DFT results

CaFePN in #129, (100) slab, 7.3 Å film; vdW-DF-cx; electronic density of states near the Fermi level (within about 0.2 eV): 0.594 states/eV per atom; degree of spin polarisation around E_F: -36.73 %; maximum atom-resolved spin moment: 1.190 μ_B
Sc2Pd2Ga in #71, (100) slab, 4.3 Å film; DFT (r2SCAN); electronic density of states near the Fermi level (within about 0.2 eV): 0.709 states/eV per atom
NiAgCu4 in P-3m1; DFT-PBEsol; electronic density of states near the Fermi level (within about 0.2 eV): 0.462 states/eV per atom; degree of spin polarisation around E_F: -11.86 %; G_H: 57.43 GPa; aggregate Young's modulus Y (VRH): 154.3 GPa; C11: 270.9 GPa; C12: 126.2 GPa
hafnium nitride in #194; MS-B86bl; electronic density of states near the Fermi level (within about 0.2 eV): 0.256 states/eV per atom
BaAsF in #63, (001) slab, 4.3 Å film; DFT (LDA); electronic density of states near the Fermi level (within about 0.2 eV): 0.999 states/eV per atom
Co2Cu2Al in #139; DFT (r2SCAN); electronic density of states near the Fermi level (within about 0.2 eV): 0.509 states/eV per atom; degree of spin polarisation around E_F: -38.69 %; maximum atom-resolved spin moment: 1.453 μ_B
WFeIr2 in #139, (100) slab, 7.7 Å film; DFT-PBEsol; electronic density of states near the Fermi level (within about 0.2 eV): 1.054 states/eV per atom; degree of spin polarisation around E_F: -11.56 %; maximum atom-resolved spin moment: 2.600 μ_B
CuSn2, (001) film, about 12 Å thick, with In for the outermost Sn; DFT (r2SCAN); electronic density of states near the Fermi level (within about 0.2 eV): 0.481 states/eV per atom
Y5SiSe4 in #87, (100) slab, 13.6 Å film; DFT (r2SCAN) (remark: doubtful); electronic density of states near the Fermi level (within about 0.2 eV): 0.476 states/eV per atom
Pt5Ni4 in #12, (001) slab, 22.7 Å film; DFT (r2SCAN); electronic density of states near the Fermi level (within about 0.2 eV): 1.052 states/eV per atom; degree of spin polarisation around E_F: -57.25 %; maximum atom-resolved spin moment: 1.019 μ_B
Y2RhGa3, (10-10) slab, about 14 Å thick (on the ordered crystal's own axes); hybrid DFT (HSE06); electronic density of states near the Fermi level (within about 0.2 eV): 0.335 states/eV per atom
GdMn2Si2 in #139, (100) slab, 3.9 Å film; DFT (r2SCAN); electronic density of states near the Fermi level (within about 0.2 eV): 0.685 states/eV per atom; degree of spin polarisation around E_F: 34.89 %; maximum atom-resolved spin moment: 7.209 μ_B
La2Ni3Si2 in C2/m, (110) surface, 10.4 Å film; DFT (LDA); electronic density of states near the Fermi level (within about 0.2 eV): 0.770 states/eV per atom
TiW2Mn in #129, (100) slab, 8.6 Å film; DFT-PBEsol (remark: doubtful); electronic density of states near the Fermi level (within about 0.2 eV): 0.922 states/eV per atom
Sc4InGaN2 in #187, (11-20) slab, 4.8 Å film; DFT (r2SCAN); electronic density of states near the Fermi level (within about 0.2 eV): 0.710 states/eV per atom
Pt2AuZn3 in #123; BEEF-vdW; electronic density of states near the Fermi level (within about 0.2 eV): 0.260 states/eV per atom
Ta5W3 in #123; DFT (r2SCAN); electronic density of states near the Fermi level (within about 0.2 eV): 0.867 states/eV per atom
NbRhNi in Amm2, (010) surface, 5.4 Å film; mBEEF; electronic density of states near the Fermi level (within about 0.2 eV): 0.972 states/eV per atom
TaWMo2 in #71; r²SCAN+SOC; electronic density of states near the Fermi level (within about 0.2 eV): 0.386 states/eV per atom; average electron speed at the Fermi level: 7.556 10⁵ m/s
TiMnFePt in F-43m, (110) surface, 6.4 Å film; DFT-PBEsol (remark: doubtful); electronic density of states near the Fermi level (within about 0.2 eV): 0.989 states/eV per atom; degree of spin polarisation around E_F: -10.01 %; maximum atom-resolved spin moment: 3.687 μ_B
WIr3, (100) slab, about 9 Å thick ({0001} on the underlying hexagonal axes), with Co for the outermost Ir; DFT-PBEsol; electronic density of states near the Fermi level (within about 0.2 eV): 1.036 states/eV per atom; degree of spin polarisation around E_F: -34.42 %; maximum atom-resolved spin moment: 1.319 μ_B
UPt in #63; DFT (LDA); electronic density of states near the Fermi level (within about 0.2 eV): 2.423 states/eV per atom; average electron speed at the Fermi level: 1.215 10⁵ m/s; degree of spin polarisation around E_F: 18.49 %
Ni2SnSb in P-6m2, (11-20) surface, 9.8 Å film; vdW-DF; electronic density of states near the Fermi level (within about 0.2 eV): 0.633 states/eV per atom
Sc2Ge in P4/nmm, (100) surface, 10.1 Å film; DFT-PBEsol; electronic density of states near the Fermi level (within about 0.2 eV): 1.119 states/eV per atom